Task: estimate the DFT (PBEsol) result for CoCuSr2O6 (No. 123).
Answer: density of states N(E) averaged over approximately E_F ± 0.2 eV 0.651 states/eV per atom, spin polarization near the Fermi level -62.47 % and highest spin magnetic moment among all atomic sites 1.852 μ_B

Task: estimate the DFT (PBEsol) result for Heusler GaMnCo2.
Answer: density of states N(E) averaged over approximately E_F ± 0.2 eV 0.544 states/eV per atom, mean Fermi velocity ⟨v_F⟩ 1.933 10⁵ m/s, spin polarization near the Fermi level 76.37 %, modulus of rigidity (Hill average) 95.56 GPa, Young's modulus (Voigt–Reuss–Hill average) 250.4 GPa and elastic tensor component C11 277.4 GPa

Q: What does DFT-LDA give for L21 AlCo2Cr?
A: The density of states N(E) averaged over approximately E_F ± 0.2 eV is 1.054 states/eV per atom, the mean Fermi velocity ⟨v_F⟩ is 1.219 10⁵ m/s, the spin polarization near the Fermi level is 95.90 % and the highest spin magnetic moment among all atomic sites is 1.380 μ_B.

Task: estimate the r2SCAN meta-GGA result for Mo3W2Nb (No. 35) (+3% equibiaxial strain in (010)).
Answer: density of states N(E) averaged over approximately E_F ± 0.2 eV 0.489 states/eV per atom, elastic strain energy 36.56 meV atom⁻¹ and average in-plane normal stress (+ tensile, − compressive) 11.44 GPa

Q: What does DFT-LDA give for a free-standing 2D crystal of TaSe2?
A: The density of states N(E) averaged over approximately E_F ± 0.2 eV is 0.614 states/eV per atom.

Q: What does revPBE give for a free-standing 2D crystal of NbSSe?
A: The density of states N(E) averaged over approximately E_F ± 0.2 eV is 0.948 states/eV per atom.

Q: What does r2SCAN meta-GGA give for RuNiGe4 (R-3m) (+3% biaxial strain in the (11-20) plane)?
A: The density of states N(E) averaged over approximately E_F ± 0.2 eV is 0.456 states/eV per atom.

Task: estimate the r2SCAN meta-GGA result for TiTaAl4 (Amm2) (-3% uniaxial strain along [010], other dimensions held).
Answer: density of states N(E) averaged over approximately E_F ± 0.2 eV 0.378 states/eV per atom

Task: estimate the r2SCAN meta-GGA result for B2NP (No. 164).
Answer: density of states N(E) averaged over approximately E_F ± 0.2 eV 0.271 states/eV per atom and mean Fermi velocity ⟨v_F⟩ 10.32 10⁵ m/s

Q: What does PW91 give for MoW2Nb (No. 99)?
A: The density of states N(E) averaged over approximately E_F ± 0.2 eV is 0.446 states/eV per atom and the mean Fermi velocity ⟨v_F⟩ is 7.569 10⁵ m/s.

Task: estimate the r2SCAN meta-GGA result for half-Heusler CuCdSb (same cell size and shape as MgCuSb).
Answer: density of states N(E) averaged over approximately E_F ± 0.2 eV 0.265 states/eV per atom and mean Fermi velocity ⟨v_F⟩ 8.502 10⁵ m/s

Task: estimate the vdW-DF-cx result for VMoI6 (P-31m).
Answer: density of states N(E) averaged over approximately E_F ± 0.2 eV 0.615 states/eV per atom, spin polarization near the Fermi level 69.90 % and highest spin magnetic moment among all atomic sites 2.117 μ_B

Q: What does DFT (PBE) give for Cu3SbSe4 (No. 121) (+3% equibiaxial strain in (001))?
A: The density of states N(E) averaged over approximately E_F ± 0.2 eV is 0.474 states/eV per atom, the elastic strain energy is 6.787 meV atom⁻¹ and the average in-plane normal stress (+ tensile, − compressive) is 1.446 GPa.

Q: What does DFT (PBE) give for Ta2W2Mo (Fmm2) (-2.4% uniaxial strain along [001], other dimensions held)?
A: The density of states N(E) averaged over approximately E_F ± 0.2 eV is 0.528 states/eV per atom.

Q: What does DFT (PBE) give for NiAs2 (Fm-3m) (+0.5% uniaxial strain along [110])?
A: The density of states N(E) averaged over approximately E_F ± 0.2 eV is 0.326 states/eV per atom, the mean Fermi velocity ⟨v_F⟩ is 5.455 10⁵ m/s, the elastic strain energy is 0.068 meV atom⁻¹ and the applied uniaxial stress (σ > 0 for tension) is 0.296 GPa.

Task: estimate the DFT-LDA result for a sheet of Re2S3Se.
Answer: density of states N(E) averaged over approximately E_F ± 0.2 eV 0.235 states/eV per atom